Calculated properties

Within M06-SX, orthorhombic Ti2Si3C5 (Imm2) is found to have a theoretical smallest direct gap of 2.046 eV.

Within HSE06, orthorhombic GaAl2P3 (Immm) is found to have a lowest optical phonon at the zone centre (negative if imaginary) of 53.31 cm⁻¹.

hexagonal PdZn3 (P6_3/mmc) was studied in PBEsol, where its density of states within about 0.2 eV of the Fermi level equals 0.287 states/eV per atom.

Within HISS, Mg5PdIn (P4/mmm) (remark: without LO-TO splitting) is found to have a highest zone-center phonon frequency of 263 cm⁻¹.

hexagonal NiAl2 (P-62m) (lattice parameters set to IrAl2 values) was studied in HSE03, where its theoretical band gap equals 0.00 eV.

Within SevenNet-l3i5 (machine-learned potential), orthorhombic Li3CoO4 (Cmmm) (remark: not the ground state) is found to have a volume of 8.3 Å³ per atom.

Within r2SCAN, tetragonal TaRhNiAu (I-4m2) is found to have a density of states within about 0.2 eV of the Fermi level of 0.376 states/eV per atom and a mean Fermi velocity of 5.211 10⁵ m/s.

Within optB86b-vdW, CsCl-type TiRu (remark: without LO-TO splitting) is found to have a highest zone-center phonon frequency of 227 cm⁻¹.

Within r2SCAN, tetragonal Cu2CdGeS4 (I-42m) is found to have a lattice constant a of 5.496 Å, a lattice constant c of 10.47 Å, a density of 4.624 g/cm³ and a mean distance to the nearest neighbour of 2.300 Å. When Cu2CdGeS4 (orthorhombic, Pmn21) is measured, the density is 4.6 g/cm³ (from X-ray cell).

monoclinic Sr2CAs2BrI (Cm) was studied in r2SCAN, where its mean distance from the As site to its first shell of neighbours equals 1.756 Å.

cubic TiRu3 (Pm-3m) was studied in PBEsol (remark: without LO-TO splitting), where its highest zone-center phonon frequency equals 243 cm⁻¹.

Within r²SCAN+SOC, trigonal InGaNBi (P3m1) is found to have a formation energy of 0.15 eV per atom.

Within PBEsol, rhombohedral YCa2SbO6 (R3) is found to have a volume of 13.4 Å³ per atom.

monoclinic LuClI2 (P2_1/m) was studied in rVV10, where its bulk modulus equals 19 GPa.

Within HSE06, Na2TlInF6 (R3) (+4.5% shear strain between [0001] and [11-20]) is found to have a theoretical band gap of 5.23 eV.

Within BLYP, MgPt5 (Cmmm) (+1.5% uniaxial strain along [100], other dimensions held) is found to have a theoretical band gap of 0.00 eV.

Within PBEsol, tetragonal ThNBr (P4/nmm) (remark: doubtful: it relaxed to a cell whose proportions differ from the given one's by over 8%) is found to have a lowest optical phonon at the zone centre (negative if imaginary) of 78.18 cm⁻¹.

Within PET-OMat-S+D3(BJ) (machine-learned potential), trigonal B6Sb5P (P31m) is found to have a longitudinal speed of sound in a polycrystal of 6.311 km/s, a transverse speed of sound in a polycrystal of 3.945 km/s and an elastic Debye temperature of 507.5 K.

trigonal MgAgCl3 (P-31m) was studied in PBEsol, where its shear modulus (Hill average) equals 6.24 GPa, its Young's modulus (Hill average) equals 17.22 GPa, its elastic constant C11 equals 60.38 GPa, its elastic constant C12 equals 30.75 GPa and its elastic constant C13 equals 10.48 GPa.

monoclinic MgLa2TiO6 (C2/m) was studied in B3PW91, where its theoretical band gap equals 5.26 eV.

Within WC, Cs2Rb2AuI3 (Cmmm) (remark: doubtful) is found to have a hole mass (harmonic mean over directions) of 1.364 m_e.

Within PBEsol, Ni7Ag (Fm-3m) (on the lattice of Pd7Ag) (remark: without LO-TO splitting) is found to have a highest zone-center phonon frequency of 161 cm⁻¹.

Within PBEsol, monoclinic GeZrSnO6 (Cm) is found to have a hole mass (harmonic mean over directions) of 3.834 m_e, a shear modulus (Hill average) of 56.28 GPa, a Young's modulus (Hill average) of 149.9 GPa, a highest zone-centre vibration of the computed cell of 767.2 cm⁻¹, a Poisson's ratio (Hill average) of 0.332 and a longitudinal speed of sound in a polycrystal of 6.250 km/s.

Within LAK, LaRuSi3 (I4mm) is found to have a density of states within about 0.2 eV of the Fermi level of 0.370 states/eV per atom.